We ran DFT (PBEsol) on Hg3ZnSTe3 (R3m, no. 160) and found that its bulk elastic modulus is 45 GPa.

When Sc2AlF9 (P-3m1, no. 164) is calculated with r2SCAN meta-GGA, the D_calc is 2.719 g/cm3, the mean nearest-neighbour (NN) spacing is 1.888 angstrom, the unit cell dimension a is 5.485 angstrom, the unit-cell edge length c is 6.750 angstrom, the average distance between Al and its 6 nearest neighbours is 1.808 angstrom and the average distance between Sc and its 6 nearest neighbours is 2.011 angstrom.

We ran MS-B86bl on WNbGeSi3 (P4/mmm, no. 123) and found that its volume is 14.3 Å3/atom.

We ran DFT (PBEsol) on MgScZr2 (P4mm, no. 99) and found that its θD from the mean sound velocity is 302.2 K.

We ran DFT (PBEsol) on NaLi2BiI6 (R3, no. 146) (-1.5% biaxial strain in the (0001) plane) and found that its E(ε) − E(0) is 1.484 meV per atom and its average in-plane stress (tensile positive) is -0.471 GPa.

We ran HSE06 hybrid DFT on Cs3AuI2 (I4/mmm, no. 139) (on the lattice of Rb3AuI2) and found that its calculated bandgap is 3.27 eV.

We ran optPBE-vdW on IrPdCuGa (F-43m) (at 2.5 GPa) and found that its average DOS within approximately ±0.2 eV of the Fermi level is 0.364 states/eV per atom and its mean carrier speed at the Fermi energy is 5.557 10⁵ m/s.

When Fr2K2OCl2 (I4/mmm, no. 139) is calculated with HSE06 hybrid DFT, the volume is 35.2 Å3/atom.

When PbHgSSe (P3m1, no. 156) is calculated with r2SCAN meta-GGA, the hole conductivity effective mass (directional harmonic mean) is 0.624 m0.

When PbSi5C2 (Amm2) is calculated with GFN1-xTB (tight binding) (remark: without LO-TO splitting), the highest phonon wavenumber at q = 0 (without LO–TO splitting) is 683 cm-1.

When Y4CSeS2 (P2/m, no. 10) is calculated with MS-PBEl, the average DOS within approximately ±0.2 eV of the Fermi level is 0.280 states/eV per atom.

We ran r2SCAN meta-GGA on SrPdZnGa2 (I-4m2, no. 119) and found that its enthalpy of formation is -0.56 eV/atom.

When MgLaAu2Zn2 (P-3m1, no. 164) is calculated with PET-OMat-S (machine-learned potential), the second-order elastic constant C44 is 21.03 GPa and the Hill-averaged Poisson ratio is 0.347.

We ran PET-OMAD-S (machine-learned potential) on WO3 (Im-3) (remark: without LO-TO splitting) and found that its highest phonon wavenumber at q = 0 (without LO–TO splitting) is 998 cm-1.

When WRh2Al (P4/mmm) is calculated with OFR2, the enthalpy of formation is -0.60 eV/atom.

We ran AM05 on HfZr2TiN4 (Pmmm, no. 47) and found that its average DOS within approximately ±0.2 eV of the Fermi level is 0.344 states/eV per atom.

When ordered Sc0.5Al0.5N (C2/m, no. 12) is calculated with r2SCAN meta-GGA, the enthalpy of formation is -1.73 eV/atom.

When Zr4PdAu (Cmmm) is calculated with DFT (PBEsol), the enthalpy of formation is -0.46 eV/atom.

We ran DFT (PBEsol) on CoPt (P4/nmm) and found that its longitudinal wave speed cL in a polycrystal is 5.032 km s⁻¹, its vt (polycrystal) is 2.664 km s⁻¹ and its θD from the mean sound velocity is 378.1 K.

When Rb4Br2IClF4 (Amm2, no. 38) is calculated with r2SCAN meta-GGA, the D_calc is 3.754 g/cm3, the mean nearest-neighbour (NN) spacing is 2.558 angstrom, the unit cell dimension a is 5.709 angstrom, the length of lattice vector b is 5.727 angstrom, the unit-cell edge length c is 20.02 angstrom and the average nearest-neighbor distance at the 5-coordinate Rb site is 2.854 angstrom.

We ran HSE06 hybrid DFT on YLu3O8 (Cm) and found that its unit cell dimension a is 13.33 angstrom, its length of lattice vector b is 3.614 angstrom, its unit-cell edge length c is 6.776 angstrom, its D_calc is 8.306 g/cm3, its mean nearest-neighbour (NN) spacing is 1.959 angstrom and its lattice parameter β (conventional cell) is 114.6 degrees.

We ran r2SCAN meta-GGA on Nb10CoRh (C2/m, no. 12) (+3% biaxial strain in the (100) plane) and found that its min. optical phonon freq. at Γ (imag. as negative) is -78.12 cm-1.

When Mg2La2Ag2Si3Ge (C2, no. 5) is calculated with DFT-LDA, the volume is 19.7 Å3/atom.

When BeNbOsGa (F-43m, no. 216) is calculated with PET-MAD-S 1.6+D3(BJ) (machine-learned potential), the polycrystalline shear modulus in the Voigt-Reuss-Hill approximation is 68.70 GPa, the aggregate Young's modulus Y (VRH) is 185.2 GPa, the second-order elastic constant C11 is 250.8 GPa, the second-order elastic constant C12 is 179.0 GPa, the second-order elastic constant C44 is 105.9 GPa and the Hill-averaged Poisson ratio is 0.348.

When Co4PtNi (P6/mmm, no. 191) (at 6 GPa) is calculated with HSE06 hybrid DFT, the magnetization M is 1.53 Bohr magnetons per atom.

We ran DFT (PBEsol) on Ba2PtI (P2_1/m, no. 11) and found that its enthalpy of formation is -1.18 eV/atom.

We ran r2SCAN meta-GGA on ZrPdIn5 (P4/mmm, no. 123) and found that its intrinsic resistivity at 300 K is 38.8 micro-ohm cm.

We ran HSE06 hybrid DFT on Rb5AgO2Te (P4/mmm, no. 123) and found that its volume is 34.6 Å3/atom.

When ZrAuLi2 (Pmm2, no. 25) is calculated with r2SCAN meta-GGA, the enthalpy of formation is -0.19 eV/atom.

When NiGeF6 (R-3, no. 148) is calculated with r2SCAN meta-GGA, the enthalpy of formation is -2.52 eV/atom.

We ran PET-OMat-S+D3(BJ) (machine-learned potential) on BeZn4Se5 (I-4, no. 82) and found that its polycrystalline shear modulus in the Voigt-Reuss-Hill approximation is 31.67 GPa, its aggregate Young's modulus Y (VRH) is 81.84 GPa, its second-order elastic constant C11 is 100.2 GPa, its second-order elastic constant C12 is 43.76 GPa, its second-order elastic constant C13 is 52.25 GPa and its second-order elastic constant C33 is 92.98 GPa.

When TiPtS2Se2 (C2/m, no. 12) is calculated with HSE06 hybrid DFT, the calculated bandgap is 0.75 eV.